Computed values

| crystal | system | functional | Rh-N distance in the transition state (breaking bond) [Å] | magnitude of the transition state's imaginary frequency (rigid slab) [cm-1] | net Bader charge on the adsorbate in the transition state [e] | zero-point correction to the forward barrier [eV] |
|---|---|---|---|---|---|---|
| reaction Rh(Me-amd)(CO)* → Rh(CO)* + Me-amd* on Rh(111) | Me-amd: N,N'-dimethylacetamidinate | rev-vdW-DF2 | 3.58 | 83 | -0.44 | -0.02 |